DFT results

With HSE06 + spin-orbit coupling, we obtain for electrons in SnGeTe2 in R-3m a maximum power factor divided by relaxation time at room temperature with a Seebeck coefficient magnitude of at least 100 μV/K of 16 ×10¹⁰ W/(m K² s).

Calculations on electrons as charge carriers in ZrGeSe₃S in Cmc2₁ with HSE06 + spin-orbit coupling yield a largest ratio of power factor to scattering time at room temperature of 12 ×10¹⁰ W/(m K² s), a largest ratio of power factor to scattering time at 600 K of 27 ×10¹⁰ W/(m K² s) and a largest ratio of power factor to scattering time at 900 K of 36 ×10¹⁰ W/(m K² s).

With r²SCAN + spin-orbit coupling, we obtain for hole transport in Cs$_{2}$PtC$_{2}$ in P-3m1 (remark: The undoped crystal's own electrons and holes change the coefficient by 10 μV/K or more up to 10¹⁸ per cm³ at 900 K, and the second set's often at heavier doping and lower temperature too. Those values hang on the gap, and on giving electrons and holes the same relaxation time. r2SCAN usually makes a gap too narrow. HSE06 gives these bands a gap of 1.53 eV) a largest ratio of power factor to scattering time at room temperature of 57 ×10¹⁰ W/(m K² s), a largest ratio of power factor to scattering time at 600 K of 79 ×10¹⁰ W/(m K² s) and a largest ratio of power factor to scattering time at 900 K of 96 ×10¹⁰ W/(m K² s).

With HSE06 + spin-orbit coupling, we obtain for hole transport in Ca$_{6}$Ge$_{2}$NF in Fm-3m a largest ratio of power factor to scattering time at room temperature of 6.8 ×10¹⁰ W/(m K² s), a largest ratio of power factor to scattering time at 600 K of 24 ×10¹⁰ W/(m K² s) and a largest ratio of power factor to scattering time at 900 K of 48 ×10¹⁰ W/(m K² s).

With r²SCAN + spin-orbit coupling, we obtain for electrons in the conduction band of LaSc(BO$_{3}$)$_{2}$ in R-3 (remark: The electrons are so heavy that they may hop rather than move in bands, which the calculation assumes) a largest ratio of power factor to scattering time at room temperature of 8.4 ×10¹⁰ W/(m K² s), a largest ratio of power factor to scattering time at 600 K of 6.6 ×10¹⁰ W/(m K² s) and a largest ratio of power factor to scattering time at 900 K of 5.5 ×10¹⁰ W/(m K² s).

Calculations on hole transport in SbO(PO$_{4}$) in C2/c with r²SCAN + spin-orbit coupling yield a largest ratio of power factor to scattering time at room temperature of 14 ×10¹⁰ W/(m K² s), a largest ratio of power factor to scattering time at 600 K of 19 ×10¹⁰ W/(m K² s) and a largest ratio of power factor to scattering time at 900 K of 21 ×10¹⁰ W/(m K² s).

Calculations on hole transport in K$_{2}$AuP in Cmcm with HSE06 + spin-orbit coupling yield a largest ratio of power factor to scattering time at room temperature of 11 ×10¹⁰ W/(m K² s), a largest ratio of power factor to scattering time at 600 K of 20 ×10¹⁰ W/(m K² s) and a largest ratio of power factor to scattering time at 900 K of 27 ×10¹⁰ W/(m K² s).

Calculations on electrons in the conduction band of Rb$_{4}$Mg$_{3}$H$_{10}$ in Cmce with HSE06 + spin-orbit coupling yield a largest ratio of power factor to scattering time at room temperature of 11 ×10¹⁰ W/(m K² s), a largest ratio of power factor to scattering time at 600 K of 28 ×10¹⁰ W/(m K² s) and a largest ratio of power factor to scattering time at 900 K of 40 ×10¹⁰ W/(m K² s).

With r²SCAN + spin-orbit coupling, we obtain for p-type carriers in t-barium tetrafluorostannate a largest ratio of power factor to scattering time at room temperature of 23 ×10¹⁰ W/(m K² s), a largest ratio of power factor to scattering time at 600 K of 36 ×10¹⁰ W/(m K² s) and a largest ratio of power factor to scattering time at 900 K of 40 ×10¹⁰ W/(m K² s).

With HSE06, we obtain for holes in NdAgPb in P63mc a largest ratio of power factor to scattering time at room temperature of 0.29 ×10¹⁰ W/(m K² s), a largest ratio of power factor to scattering time at 600 K of 2.0 ×10¹⁰ W/(m K² s) and a largest ratio of power factor to scattering time at 900 K of 5.1 ×10¹⁰ W/(m K² s).

With HSE06 + spin-orbit coupling, we obtain for electrons in NaBeAs in P63/mmc a largest ratio of power factor to scattering time at room temperature of 25 ×10¹⁰ W/(m K² s), a largest ratio of power factor to scattering time at 600 K of 79 ×10¹⁰ W/(m K² s) and a largest ratio of power factor to scattering time at 900 K of 130 ×10¹⁰ W/(m K² s).

Calculations on electrons in the conduction band of Ba$_{2}$ZnSc(BO$_{3}$)$_{3}$ in P-1 with r²SCAN + spin-orbit coupling yield a largest ratio of power factor to scattering time at room temperature of 3.2 ×10¹⁰ W/(m K² s), a largest ratio of power factor to scattering time at 600 K of 6.6 ×10¹⁰ W/(m K² s) and a largest ratio of power factor to scattering time at 900 K of 7.9 ×10¹⁰ W/(m K² s).

Calculations on hole transport in BaYCuTe$_{2}$S in Cmcm with HSE06 + spin-orbit coupling yield a maximum power factor divided by relaxation time at room temperature with a Seebeck coefficient magnitude of at least 100 μV/K of 5.9 ×10¹⁰ W/(m K² s).

With HSE06 + spin-orbit coupling, we obtain for hole transport in CdAl$_{4}$As$_{4}$S in R3m a maximum power factor divided by relaxation time at room temperature with a Seebeck coefficient magnitude of at least 100 μV/K of 2.5 ×10¹⁰ W/(m K² s) and a maximum power factor divided by relaxation time at 600 K with a Seebeck coefficient magnitude of at least 100 μV/K of 12 ×10¹⁰ W/(m K² s).

With HSE06 + spin-orbit coupling, we obtain for electrons in the conduction band of AlGeSe in R-3m a largest ratio of power factor to scattering time at room temperature of 15 ×10¹⁰ W/(m K² s), a largest ratio of power factor to scattering time at 600 K of 40 ×10¹⁰ W/(m K² s) and a largest ratio of power factor to scattering time at 900 K of 73 ×10¹⁰ W/(m K² s).

With r²SCAN + spin-orbit coupling, we obtain for hole transport in ordered Hf$_{0.75}$Ti$_{0.25}$O$_{2}$ in I-42m a largest ratio of power factor to scattering time at room temperature of 21 ×10¹⁰ W/(m K² s), a largest ratio of power factor to scattering time at 600 K of 44 ×10¹⁰ W/(m K² s) and a largest ratio of power factor to scattering time at 900 K of 51 ×10¹⁰ W/(m K² s).